SiH₂Br₂* dissociation into SiH₂Br* + Br* on ScSi(010) (Sc/Si termination, c < a < b setting) / RPBE//rev-vdW-DF2 (remark: an adsorbate has partly split; it probably has a faster way to split; no saddle was found on the path) / Ea along the proposed path (from the adsorbed reactant): 0.00 eV
the reaction Ir(CH2CHCH2)3* → Ir(CH2CHCH2)2* + CH2CHCH2* on Ir(111) precovered with 5.6 NH per nm², 1.61 nm² cell / r²SCAN+rVV10//rev-vdW-DF2 (remark: the same calculation in rev-vdW-DF2 missed its lab check on clean surfaces' barriers; the layer has a lower arrangement that the search missed; the search may have missed a lower arrangement of the layer; no saddle, and the path may rise further) / Ea along the proposed path (from the adsorbed reactant): 0.56 eV
splitting of Si₃H₈* into SiH₃SiH₂* and SiH₃* on the silicon-terminated (110) face of Mo₃Si already carrying 5.9 adsorbed iodine atoms per square nanometer, 1.35 nm² cell / rev-vdW-DF2 (remark: this method missed its lab check on clean surfaces' barriers; it may split as it lands; the layer rearranges into a higher form than its reference, and a lower one may exist; no saddle, and the path may rise further) / Ea along the proposed path (from the adsorbed reactant): 1.56 eV
AlBrI₃* → AlBrI₂* + I* on the Al-terminated D0₂₃ ZrAl₃(110) surface / rev-vdW-DF2 (remark: this method missed its lab check; no saddle, as the path falls straight to the products) / Ea along the proposed path (from the adsorbed reactant): 0.03 eV
the reaction W(CH3C(CH2)(CH3)N)((CH3)3CN)(N(CH3)2)2* → W((CH3)3CN)(N(CH3)2)2* + CH3C(CH2)(CH3)N* on W(110) / r²SCAN+rVV10//rev-vdW-DF2 (remark: the same calculation in rev-vdW-DF2 missed its lab check; the barrier may be far too high, as the top wasn't joined to the reactant; no saddle, as the path falls straight to the products) / Ea along the proposed path (from the adsorbed reactant): 0.57 eV
dissociation of adsorbed AlFI₂ into AlFI* and I* on Al-terminated NiAl(100) / RPBE//rev-vdW-DF2 (remark: no saddle, as the path falls straight to the products; the top lies below the separated reactants or products) / Ea along the proposed path (from the adsorbed reactant): -0.05 eV / barrier along the proposed path, relative to the gas-phase reactant: -2.09 eV
the reaction CH3CHCH* → CH3CCH* + H* on Si/Ti-terminated Ti5Si3(0001) / optB88-vdW//rev-vdW-DF2 (remark: the same calculation in rev-vdW-DF2 missed its lab check; the program warned about an electronic state; no saddle, as the path falls straight to the products) / Ea along the proposed path (from the adsorbed reactant): 0.02 eV
reaction AlH2(Me-amd)* → AlH2* + Me-amd* on Al-terminated Ni2Al3(10-11), Me-amd: N,N'-dimethylacetamidinate / RPBE//rev-vdW-DF2 (remark: the barrier may be far too high, as the path may not begin at the reactant's lowest pose; no saddle, as the path falls straight to the products) / Ea along the proposed path (from the adsorbed reactant): 0.09 eV / barrier along the proposed path, relative to the gas-phase reactant: -1.14 eV
SiH₄(ads) → SiH₃(ads) + H(ads) on NbSi₂(10-12) (Si termination, Cl precoverage 9.1 nm⁻²), 1.53 nm² cell / rev-vdW-DF2 (remark: this method missed its lab check on clean surfaces' barriers; the surface itself rearranges; an adsorbed state may be short-lived; the layer has a lower arrangement that the search missed; the layer rearranges into a higher form than its reference, and a lower one may exist; the search may have missed a lower arrangement of the layer; may include a further rebuilding of the surface; the barrier may be far too high, as the top wasn't joined to the reactant; no saddle, as the path falls straight to the products) / Ea along the proposed path (from the adsorbed reactant): 0.43 eV
N₂H₄* → 2 NH₂* on C₆H₆-precovered Mo(321) (1.2 C₆H₆/nm²), 1.67 nm² cell / rev-vdW-DF2 (remark: this method missed its lab check on clean surfaces' barriers; no saddle was found on the path) / Ea along the proposed path (from the adsorbed reactant): 0.07 eV / maximum of the proposed path's energy profile (separately adsorbed products set to zero): 3.59 eV
SiH₂I₂* → SiHI₂* + H* on the Ni-terminated (100) surface of δ-Ni₂Si (b < a < c setting) with 5.7 CO/nm² preadsorbed, 1.05 nm² cell / optB88-vdW//rev-vdW-DF2 (remark: the same calculation in rev-vdW-DF2 missed its lab check on clean surfaces' barriers; the layer rearranges into a higher form than its reference, and a lower one may exist; it may split as it lands; no saddle was found on the path) / Ea along the proposed path (from the adsorbed reactant): 0.00 eV
reaction SiI* → I* + Si* on Si/Ti-terminated C54-TiSi2(131) (axes a < b < c) / RPBE//rev-vdW-DF2 (remark: no saddle was found on the path) / Ea along the proposed path (from the adsorbed reactant): 0.00 eV
reaction Al(CH3CH(CH2)CH3)3I* → Al(CH3CH(CH2)CH3)3* + I* on Al/Cu-terminated θ-CuAl2(101) / optB88-vdW//rev-vdW-DF2 (remark: the same calculation in rev-vdW-DF2 missed its lab check; no saddle was found on the path) / Ea along the proposed path (from the adsorbed reactant): 0.12 eV
surface reaction SiH₃Cl* → SiH₂Cl* + H* over NiSi(111) (Ni/Si termination) at an iPr-amd coverage of 1.3 per nm², 1.54 nm² cell, iPr-amd: N,N'-diisopropylacetamidinate / optB88-vdW//rev-vdW-DF2 (remark: the same calculation in rev-vdW-DF2 missed its lab check on clean surfaces' barriers; an adsorbed state may be short-lived; getting through the layer probably has a higher barrier; no saddle, as the path falls straight to the products) / Ea along the proposed path (from the adsorbed reactant): 0.31 eV
the reaction Al(CH3CH(CH2)CH3)(Cp)* → Al(Cp)* + CH3CH(CH2)CH3* on Al/Ru-terminated RuAl(110) / rev-vdW-DF2 (remark: this method missed its lab check; an adsorbate's ring lies on the surface, and has nearly left its metal; the barrier may be far too high, as the top wasn't joined to the reactant; no saddle, as the path falls straight to the products) / Ea along the proposed path (from the adsorbed reactant): 0.74 eV
reaction Ru(dmbd)(CO)2* → Ru(dmbd)(CO)* + CO* on Ru(10-15), dmbd: 2,3-dimethylbutadiene / optB88-vdW//rev-vdW-DF2 (remark: the same calculation in rev-vdW-DF2 missed its lab check; a bond is so stretched that an adsorbate may be little more than its pieces; the path may not begin at the reactant's pose; no saddle, as the path falls straight to the products) / Ea along the proposed path (from the adsorbed reactant): 0.00 eV